Calculated properties

With r2SCAN+SOC, we obtain for triclinic C<sub>12</sub>H<sub>12</sub>ClN<sub>3</sub>O<sub>5</sub> [P-1] a valence spin splitting of 0.00 meV, a valence spin splitting coefficient α of 0.00 eV Å, a conduction spin splitting of 0.00 meV and a conduction spin splitting coefficient α of 0.00 eV Å.
Calculations on tetragonal LaFeCoAs<sub>2</sub> [I-4m2] with DFT (r2SCAN) yield a field gradient Vzz (Co) of 3.56 ×10²¹ V/m², a field gradient's asymmetry (Co) of 0.90, a quadrupole coupling size (Co) of 36.2 MHz, a highest NQR line (Co) of 7.07 MHz, a field gradient Vzz (As) of 4.13 ×10²¹ V/m² and a field gradient's asymmetry (As) of 0.67.
With DFT (r2SCAN), we obtain for YCuW2O8 [P-1] a shear modulus of 49.4 GPa, a Young's modulus of 127 GPa, a Poisson ratio of 0.28, a density of 6.97 g/cm³, a hydrostatic bulk modulus of 85.1 GPa and a universal anisotropy index of 1.4.
With DFT (r2SCAN), we obtain for Nd2Zr2O5S2 [I4/mmm] a distance to the next valence band of 0.00 eV.